First-principles data

Task: estimate the PBEsol on HSE06 geometries result for a La–Zr defect pair (La_Hf–Zr_Hf) in monoclinic HfO2 (charge +2, spin 3/2, about C1 symmetry, nucleus: O with 2 Hf at 2.05 to 2.11 Å, 1 O at 2.10 Å and 1 La at 2.34 Å, 6.03 Å from the atom with the most spin).
Answer: ¹⁷O isotropic hyperfine coupling constant -12.0 MHz, ¹⁷O anisotropic HFCC A_aniso (A∥ = A_iso + 2A_aniso) -22.5 MHz, nuclear quadrupole coupling constant of ¹⁷O -6.35 MHz and spin-up minus spin-down electron count in the atom's Voronoi cell 0.419 electrons

Task: estimate the DD-PBE0 on HSE06 geometries result for Zr-site Co in baddeleyite (ZrO2) (charge -1, spin 2, about C1 symmetry, nucleus: O with 1 Co at 2.11 Å and 3 Zr at 2.15 to 2.27 Å, 2.11 Å from the atom with the most spin).
Answer: ¹⁷O isotropic hyperfine coupling constant -10.8 MHz, ¹⁷O anisotropic HFCC A_aniso (A∥ = A_iso + 2A_aniso) -3.89 MHz, nuclear quadrupole coupling constant of ¹⁷O -1.59 MHz and spin-up minus spin-down electron count in the atom's Voronoi cell 0.104 electrons